DFT results

When gaseous Mo(C2H5)I3 is calculated with ωB97X-D3(BJ), the permanent electric dipole moment (μ) is 3.48 D.
We ran ωB97X-D3(BJ) on gaseous Nb(CH3O)(CO)4 and found that its permanent electric dipole moment (μ) is 3.20 D.
We ran ωB97X-D3(BJ) on gaseous IrH(SiHCl2)(C2H4)(acac) (acac: acetylacetonate) and found that its permanent electric dipole moment (μ) is 5.77 D.
We ran ωB97X-D3(BJ) on gaseous PtH(SiCl3)(CH3)2 (remark: a species has a lower, rearranged form) and found that its permanent electric dipole moment (μ) is 2.23 D.
When gaseous SbMe2(OiPr) (name: isopropoxodimethylantimony) is calculated with ωB97M-V without VV10//ωB97X-D3(BJ), the magnitude of the dipole moment is 0.99 D.
We ran ωB97X-D3(BJ) on gaseous MoO2(SiHCl2)(acac) (acac: acetylacetonate) (remark: a species has a lower, rearranged form) and found that its permanent electric dipole moment (μ) is 7.55 D.
We ran ωB97X-D3(BJ) on gaseous RuH(CH2CHCH2)2Cl (remark: a species has a lower, rearranged form) and found that its permanent electric dipole moment (μ) is 5.14 D.
We ran ωB97X-D3(BJ) on gaseous MoH(SiH3NC(CH3)3)((CH3)3CN)Cl2 and found that its permanent electric dipole moment (μ) is 5.42 D.